DFT results

monoclinic HfO2 in P21/c, interstitial Mo, charge +3, spin 1/2, about C1 symmetry, nucleus: Mo with 7 O at 2.03 to 2.29 Å and 1 Hf at 2.50 Å, part of the defect and with the most spin | DD-PBE0 on HSE06 geometries | net spin within the atom's Voronoi cell: 0.701 electrons
diamond cubic Si in #227, C–vacancy pair, charge +1, spin 1/2, about C3v symmetry, nucleus: Si with 4 Si at 2.35 to 2.41 Å, 3.75 Å from the atom with the most spin, mean of 6 alike | PBEsol on HSE06 geometries (remark: sensitive to the k-mesh) | net spin within the atom's Voronoi cell: 0.010 electrons
alpha-quartz SiO2 in #154, vanadium incorporated on the Si sublattice, charge -1, spin 1, about C2 symmetry, nucleus: Si with 4 O at 1.58 to 1.63 Å, 3.16 Å from the atom with the most spin, mean of 2 alike, the lower in isotropic coupling's size of 2 such | DD-PBE0 on HSE06 geometries | net spin within the atom's Voronoi cell: 0.004 electrons
4H-SiC, Cu incorporated on the Si sublattice, 4H polytype, charge -2, spin 1/2, on the hexagonal site of Si, about Cs symmetry, nucleus: Si with 4 C at 1.81 to 1.91 Å, 3.08 Å from the atom with the most spin, mean of 2 alike | DD-PBE0 on HSE06 geometries | net spin within the atom's Voronoi cell: 0.004 electrons
beta-Si3N4, defect pair of C incorporated on the Si sublattice and C incorporated on the N sublattice, charge 0, spin 1/2, on the N site with 3 Si at a mean 1.73 Å, about Cs symmetry, nucleus: Si with 4 N at 1.72 to 1.77 Å, 4.03 Å from the atom with the most spin, mean of 2 alike | r2SCAN on HSE06 geometries | net spin within the atom's Voronoi cell: 0.003 electrons